PET-MAD-S 1.6 (machine-learned potential) gives a (1 0 0)-oriented surface of thorium oxysulfide in P4/nmm (3.9-Å-thick slab) a surface energy per unit area of 0.67 J m-2. SevenNet-0+D3(BJ) (machine-learned potential) gives a (0 1 0)-oriented surface of zirconium germanate in Cmmm (16.9-Å-thick slab) a surface energy per unit area of 1.31 J m-2. DFT-PBE predicts that the (001) surface of LiAlO2 in P41212 (6.3 Å film) has a surface energy per unit area of 1.51 J m-2. revPBE gives a (1 1 0)-oriented surface of orthorhombic tridymite (silica) in C222$_{1}$ (13.2-Å-thick slab) (remark: doubtful: it includes the strain energy of another functional's geometry) a surface energy per unit area of 1.64 J m-2. In experiments on SiO2 (amorphous), the mean surface energy is 0.26 J/m² (296 K, total surface energy, anhydrous, heat of solution). DFT-r2SCAN predicts that a (10$\bar{1}$0)-oriented surface of PdNi$_{2}$ in P$\bar{3}$m1 (9.1-Å-thick slab) (remark: doubtful: it includes the strain energy of another functional's geometry) has a surface energy per unit area of 1.90 J m-2. DFT (LDA) predicts that a (11$\bar{2}$0)-oriented surface of MoSiC$_{2}$ in P6$_{3}$mc (7.7-Å-thick slab) has a surface energy per unit area of 2.26 J m-2. DFT-PBE predicts that a (11$\bar{2}$0)-oriented surface of PbSnSTe in R3m (8.6-Å-thick slab) (remark: doubtful: it includes the strain energy of another functional's geometry) has a surface energy per unit area of 0.19 J m-2. DFT-PBE predicts that a (11$\bar{2}$0)-oriented surface of GaBP$_{2}$ in P3m1 (7.1-Å-thick slab) has a surface energy per unit area of 0.45 J m-2.